Calculated properties

ScTaO4 (scandium tantalate) (space group Cmmm, #65) | DFT-PBE | formation energy: -3.14 eV per atom